Formula	System	Functional	Remark	Result
α-cristobalite SiO2(101) with 4.9 single silanols per nm²	C atom (bonded to 3 H and O; one of 4 alike) of intact adsorbed Hf(OMe)4, coverage 0.61 per nm²	HSE06 ΔSCF on r2SCAN+rVV10 geometries	its lab check passed, but had no case like this	E_B(C 1s) (adsorbate-free surface E_vac = 0, calibrated to one experimental line) 291.41 eV
bare Ru(0001) slab	C atom (bonded to 3 H and Si; one of 2 alike) of intact adsorbed SiMe2(NMe2)2, coverage 0.99 per nm²	RPBE ΔSCF on r2SCAN+rVV10 geometries	its lab check passed, but had no case like this; the hole is probably overscreened in this small cell	C 1s core-level binding energy relative to E_F (calibrated against one experimental peak) 284.48 eV